formula & symmetry & system & functional & remark & result \\
\hline
CuAlF$_5$ & No. 71 & - & r²SCAN & - & optical reflectivity at a wavelength of 589 nm 4.186 %; n(589 nm) 1.512; 589 nm extinction coefficient 0.043; n(193 nm) 1.418; 193 nm extinction coefficient 0.165 \\
La$_2$Ag$_3$AlSn$_4$ & No. 115 & - & GGA-PBEsol & - & optical reflectivity at a wavelength of 589 nm 57.07 %; n(589 nm) 3.218; 589 nm extinction coefficient 3.491; n(193 nm) 1.026; 193 nm extinction coefficient 2.003 \\
Ba$_2$Ag$_6$In & No. 164 & - & TM & - & optical reflectivity at a wavelength of 589 nm 67.40 %; n(589 nm) 1.563; 589 nm extinction coefficient 3.551; n(193 nm) 0.876; 193 nm extinction coefficient 1.447 \\
V3B2 & P4/mbm & +1.6% biaxial strain in the (001) plane, other dimensions held & SCAN & - & optical reflectivity at a wavelength of 589 nm 53.68 %; n(589 nm) 3.607; 589 nm extinction coefficient 3.150; n(193 nm) 1.610; 193 nm extinction coefficient 2.542 \\
WNi$_3$ & No. 194 & - & LDA & - & optical reflectivity at a wavelength of 589 nm 65.80 %; n(589 nm) 5.163; 589 nm extinction coefficient 4.734; n(193 nm) 1.087; 193 nm extinction coefficient 2.244 \\
Ta$_2$TiWCo$_8$ & No. 115 & at 8 GPa & N12 & - & optical reflectivity at a wavelength of 589 nm 60.79 %; n(589 nm) 2.957; 589 nm extinction coefficient 3.809; n(193 nm) 0.976; 193 nm extinction coefficient 2.483 \\
W$_2$AlInSe$_8$ & No. 8 & - & optB88-vdW & - & optical reflectivity at a wavelength of 589 nm 40.04 %; n(589 nm) 2.849; 589 nm extinction coefficient 2.047; n(193 nm) 1.707; 193 nm extinction coefficient 2.048 \\
YAu$_2$GaAl & No. 129 & - & GGA-PBEsol & - & optical reflectivity at a wavelength of 589 nm 50.42 %; n(589 nm) 2.401; 589 nm extinction coefficient 2.794; 193 nm extinction coefficient 1.911 \\
Na$_3$CrO$_4$ & No. 121 & - & GGA-PBEsol & - & optical reflectivity at a wavelength of 589 nm 9.867 %; n(589 nm) 1.916; 589 nm extinction coefficient 0.016; n(193 nm) 1.831; 193 nm extinction coefficient 1.327 \\
MgHg5SeTe5 & P3m1 & -1.5% uniaxial strain along [1-100] & GGA-PBEsol & doubtful: the k-mesh, or the interpolation on it, may be too coarse & optical reflectivity at a wavelength of 589 nm 37.69 %; n(589 nm) 3.245; 589 nm extinction coefficient 1.676 \\
Ir4ZnGa3 & P4/mmm & - & r²SCAN & - & optical reflectivity at a wavelength of 589 nm 48.40 %; n(589 nm) 2.941; 589 nm extinction coefficient 2.696; n(193 nm) 2.623; 193 nm extinction coefficient 1.529 \\
Cs$_3$TiF$_6$ & No. 139 & - & GGA-PBEsol & - & optical reflectivity at a wavelength of 589 nm 5.577 %; n(589 nm) 1.617; 589 nm extinction coefficient 0.029; n(193 nm) 1.902; 193 nm extinction coefficient 0.202 \\
InAl$_2$NAsP & No. 6 & - & r²SCAN & - & optical reflectivity at a wavelength of 589 nm 25.80 %; n(589 nm) 3.042; 589 nm extinction coefficient 0.250; n(193 nm) 1.820; 193 nm extinction coefficient 2.356 \\
MgPt$_5$Sn & No. 123 & - & TASK & - & optical reflectivity at a wavelength of 589 nm 61.43 %; n(589 nm) 3.019; 589 nm extinction coefficient 3.893; n(193 nm) 1.323; 193 nm extinction coefficient 1.665 \\
KCoGaF$_6$ & No. 149 & - & r²SCAN & - & optical reflectivity at a wavelength of 589 nm 3.148 %; n(589 nm) 1.431; 589 nm extinction coefficient 0.000; n(193 nm) 1.543; 193 nm extinction coefficient 0.027 \\
MnIn$_{12}$ & No. 204 & at 2 GPa & GGA-PBEsol & - & optical reflectivity at a wavelength of 589 nm 82.82 %; n(589 nm) 1.984; 589 nm extinction coefficient 6.108; n(193 nm) 0.202; 193 nm extinction coefficient 1.936 \\